- Ru(EtCp)(dmpd) adsorbed on Ru(10-11), dmpd: 2,4-dimethylpentadienyl: rev-vdW-DF2 (remark: this method missed its lab check on binding energies) harmonic Gibbs free energy of adsorption at 10 Pa and 200 °C -0.50 eV, harmonic Gibbs free energy of adsorption at 10 Pa and 300 °C -0.21 eV, harmonic Gibbs free energy of adsorption at 10 Pa and 400 °C 0.07 eV
- BHF2(ads) on Mo(321): r2SCAN+rVV10//rev-vdW-DF2 (remark: the same calculation in rev-vdW-DF2 missed its lab check on binding energies) harmonic Gibbs free energy of adsorption at 10 Pa and 200 °C -0.21 eV, harmonic Gibbs free energy of adsorption at 10 Pa and 300 °C 0.04 eV, harmonic Gibbs free energy of adsorption at 10 Pa and 400 °C 0.28 eV
- CH2CHI(ads) on Rh(111): r2SCAN+rVV10//rev-vdW-DF2 (remark: the same calculation in rev-vdW-DF2 missed its lab check on binding energies; some starts fell apart, so it may be short-lived; the slab's lower magnetic state isn't used) harmonic Gibbs free energy of adsorption at 10 Pa and 200 °C -1.19 eV, harmonic Gibbs free energy of adsorption at 10 Pa and 300 °C -0.93 eV, harmonic Gibbs free energy of adsorption at 10 Pa and 400 °C -0.66 eV
- surface-bound CH3F on silicon-terminated CoSi2(111): rev-vdW-DF2 (remark: this method missed its lab check on binding energies) harmonic Gibbs free energy of adsorption at 10 Pa and 200 °C 0.77 eV, harmonic Gibbs free energy of adsorption at 10 Pa and 300 °C 0.95 eV, harmonic Gibbs free energy of adsorption at 10 Pa and 400 °C 1.14 eV
- N(CH3)3 adsorbed at the Ni-terminated (100) face of δ-Ni2Si, with axes b < a < c: RPBE//rev-vdW-DF2 (remark: the same calculation in rev-vdW-DF2 missed its lab check on binding energies) harmonic Gibbs free energy of adsorption at 10 Pa and 200 °C 0.71 eV, harmonic Gibbs free energy of adsorption at 10 Pa and 300 °C 0.96 eV, harmonic Gibbs free energy of adsorption at 10 Pa and 400 °C 1.21 eV
- surface-bound SiBr3Cl on silicon-terminated TaSi2(10-12): r2SCAN+rVV10//rev-vdW-DF2 (remark: the same calculation in rev-vdW-DF2 missed its lab check on binding energies) harmonic Gibbs free energy of adsorption at 10 Pa and 200 °C 0.79 eV, harmonic Gibbs free energy of adsorption at 10 Pa and 300 °C 1.05 eV, harmonic Gibbs free energy of adsorption at 10 Pa and 400 °C 1.30 eV
- AlH2I adsorbed on CoAl(110) exposing both Al and Co atoms: rev-vdW-DF2 (remark: this method missed its lab check on binding energies; some starts fell apart, so it may be short-lived) harmonic Gibbs free energy of adsorption at 10 Pa and 200 °C -2.39 eV, harmonic Gibbs free energy of adsorption at 10 Pa and 300 °C -2.14 eV, harmonic Gibbs free energy of adsorption at 10 Pa and 400 °C -1.89 eV
- AlH2Cp adsorbed on Al-terminated Al3Ti(110): RPBE//rev-vdW-DF2 (remark: the same calculation in rev-vdW-DF2 missed its lab check on binding energies) harmonic Gibbs free energy of adsorption at 10 Pa and 200 °C 0.06 eV, harmonic Gibbs free energy of adsorption at 10 Pa and 300 °C 0.35 eV, harmonic Gibbs free energy of adsorption at 10 Pa and 400 °C 0.63 eV
- Ir(acac)(CO)2 surface species (acac = 2,4-pentanedionate) on (211)-oriented Ir, acac: acetylacetonate: r2SCAN+rVV10//rev-vdW-DF2 (remark: the same calculation in rev-vdW-DF2 missed its lab check on binding energies) harmonic Gibbs free energy of adsorption at 10 Pa and 200 °C -3.72 eV, harmonic Gibbs free energy of adsorption at 10 Pa and 300 °C -3.43 eV, harmonic Gibbs free energy of adsorption at 10 Pa and 400 °C -3.14 eV
- SiI3N(CH3)2 adsorbate on the silicon-terminated (112) face of tetragonal-phase WSi2: rev-vdW-DF2 (remark: this method missed its lab check on binding energies) harmonic Gibbs free energy of adsorption at 10 Pa and 200 °C 0.33 eV, harmonic Gibbs free energy of adsorption at 10 Pa and 300 °C 0.64 eV, harmonic Gibbs free energy of adsorption at 10 Pa and 400 °C 0.94 eV
- C2H2 adsorbed on Si-terminated NiSi2(111): optB88-vdW//rev-vdW-DF2 (remark: the same calculation in rev-vdW-DF2 missed its lab check on binding energies) harmonic Gibbs free energy of adsorption at 10 Pa and 200 °C -0.56 eV, harmonic Gibbs free energy of adsorption at 10 Pa and 300 °C -0.29 eV, harmonic Gibbs free energy of adsorption at 10 Pa and 400 °C -0.03 eV
- CH3NH2 on the Si-terminated PtSi(011) surface (axes b < a < c): optB88-vdW//rev-vdW-DF2 (remark: the same calculation in rev-vdW-DF2 missed its lab check on binding energies) harmonic Gibbs free energy of adsorption at 10 Pa and 200 °C -0.21 eV, harmonic Gibbs free energy of adsorption at 10 Pa and 300 °C 0.03 eV, harmonic Gibbs free energy of adsorption at 10 Pa and 400 °C 0.28 eV
- CH3I adsorbate on the mixed molybdenum/nitrogen termination of beta-Mo2N(001): r2SCAN+rVV10//rev-vdW-DF2 (remark: the same calculation in rev-vdW-DF2 missed its lab check on binding energies) harmonic Gibbs free energy of adsorption at 10 Pa and 200 °C -0.13 eV, harmonic Gibbs free energy of adsorption at 10 Pa and 300 °C 0.09 eV, harmonic Gibbs free energy of adsorption at 10 Pa and 400 °C 0.30 eV
- adsorbed AlCl3 on the Al-terminated γ-TiAl(110) surface: RPBE//rev-vdW-DF2 (remark: the same calculation in rev-vdW-DF2 missed its lab check on binding energies) harmonic Gibbs free energy of adsorption at 10 Pa and 200 °C 0.04 eV, harmonic Gibbs free energy of adsorption at 10 Pa and 300 °C 0.28 eV, harmonic Gibbs free energy of adsorption at 10 Pa and 400 °C 0.53 eV
- SiI3N(CH3)2 adsorbed on Si-terminated hexagonal MoSi2(10-11): optB88-vdW//rev-vdW-DF2 (remark: the same calculation in rev-vdW-DF2 missed its lab check on binding energies) harmonic Gibbs free energy of adsorption at 10 Pa and 200 °C 0.46 eV, harmonic Gibbs free energy of adsorption at 10 Pa and 300 °C 0.75 eV, harmonic Gibbs free energy of adsorption at 10 Pa and 400 °C 1.03 eV
- SiH3OC(CH3)(CHC(CH3)(O)) on the (111) surface of copper: r2SCAN+rVV10//rev-vdW-DF2 (remark: the same calculation in rev-vdW-DF2 missed its lab check on binding energies; a lower, chelated state may have been missed; some starts fell apart, so it may be short-lived) harmonic Gibbs free energy of adsorption at 10 Pa and 200 °C 0.00 eV, harmonic Gibbs free energy of adsorption at 10 Pa and 300 °C 0.28 eV, harmonic Gibbs free energy of adsorption at 10 Pa and 400 °C 0.54 eV